Calculated properties

Within r2SCAN, an O atom (bonded to 3 Ga; 2.89 Å from the defect) at an O vacancy holding two H (charge 0; as two H on metals; the missing O was bonded to 3 Ga; nearest metals Ga at 1.6 Å, Ga at 2.0 Å, Ga at 2.1 Å, Ga at 3.0 Å and Ga at 3.6 Å) in amorphous Ga2O3 (remark: such values missed their lab check; a learned potential made the glass) is found to have a C_Q (e²qQ/h) of ¹⁷O of 4.76 MHz and an EFG asymmetry parameter η of 0.61.

An O atom (bonded to 1 Ga and 2 Zn at 1.82 to 1.93 Å) in amorphous gallium zinc oxide with an atomic Ga:Zn ratio of 1:5 (quenched, defect-free, sample ID 5) was studied in HSE06 on r2SCAN geometries (remark: such values missed their lab check; a learned potential made the glass), where its C_Q (e²qQ/h) of ¹⁷O equals 6.10 MHz.

Within r2SCAN, an O atom (bonded to 1 In, 1 Ga and 2 Zn; 3.55 Å from the defect) at interstitial H (charge +1; as a hydroxyl; nearest metals Zn at 2.5 Å, Ga at 2.5 Å, Zn at 2.5 Å, In at 2.7 Å and In at 2.7 Å) in amorphous 2:1:2 indium-gallium-zinc oxide (remark: such values missed their lab check; a learned potential made the glass; includes a lasting rearrangement of the glass) is found to have a C_Q (e²qQ/h) of ¹⁷O of 2.35 MHz and an EFG asymmetry parameter η of 0.36.

Within r2SCAN, an O atom (bonded to 2 In and 1 Zn at 1.84 to 2.07 Å) in amorphous indium zinc oxide with an atomic In:Zn ratio of 5:1 (quenched, defect-free, sample ID 4) (remark: such values missed their lab check; a learned potential made the glass) is found to have a C_Q (e²qQ/h) of ¹⁷O of 4.06 MHz and an EFG asymmetry parameter η of 0.55.